Compound & Space group & Theory & Result \\
\hline
monoclinic P₄Ti & C2/c, #15 & MACE-MPA-0 (machine-learned potential) & ΔHf -0.51 eV per atom \\
trigonal CrLaO₈P₂ & P3̄, #147 & LDA+U & highest spin moment of any atom 2.847 μB \\
Ti8Ta4CoNi3 & I4/mmm & DFT (PBEsol) & D(E) averaged from about 0.4 eV below to about 0.4 eV above EF 1.027 states/eV per atom; formation energy referenced to the P4/mmm phases of Ti₂TaNi and Ti₂TaCo -0.820 meV/atom \\
Ti2RhPtAg2Al2 & P-4m2 & HSE06 hybrid DFT & calculated bandgap 0.00 eV \\